DFT results

hybrid DFT (HSE06) predicts that Co3IrGe4 [C2/m] has a formation energy from the elements of 0.0 eV/atom.
GAM gives ordered PbS0.25Se0.5Te0.25 [R3m] (R3m configuration, 10% heteroatomic pairs) a theoretical bandgap energy of 0.5 eV.
DFT-PBEsol gives V3CrN4 [R-3m] a crystal density of 6.407 g/cm^3, a mean distance to the closest neighbouring atom of 2.032 Å, an a-axis lattice constant of 2.897 Å, a lattice parameter c of 27.90 Å and an average V-site bond length (6 nearest neighbors) of 2.042 Å.
MACE-MPA-0 (machine-learned potential) gives Hf3Pd2Ni2P4 [Pm] a mean atomic volume of 16 Å³ per atom.
DFT (r2SCAN) gives Nb6W5Ni [Immm] an elastic Debye temperature θD of 345.1 K.
hybrid DFT (HSE06) predicts that Zr2OsCo [R-3m] (+3% biaxial strain in the (110) plane, other dimensions held) (remark: not the ground state) has a net magnetization of 0.0 μB per atom.
MACE-MPA-0 (machine-learned potential) predicts that Nb5RuGe2 [P-4m2] has a mean atomic volume of 17 Å³ per atom.
r2SCAN+D3(BJ) predicts that BiNb2Te3 [P-3m1] (at the lattice parameters of BiSb2Te3) (remark: doubtful: a control may not isolate what it is meant to, or may not be quite as described) has a near-Fermi-level density of states (DOS, window half-width ≈ 0.4 eV) of 0.458 states/eV per atom.